Computed values

[r2SCAN] amorphous InGaZnO4 of low density (4.75 g/cm³), O atom (bonded to 1 In, 2 Ga and 1 Zn; 3.13 Å from the defect) at an O vacancy (charge 0; the missing O was bonded to 1 In, 1 Ga and 2 Zn; nearest metals Zn at 2.1 Å, Ga at 2.2 Å, In at 2.3 Å, Zn at 2.4 Å and Zn at 3.0 Å) (remark: such values missed their lab check; a learned potential made the glass): ¹⁷O QCC (C_Q) = -3.31 MHz, asymmetry parameter η of the electric field gradient tensor = 0.69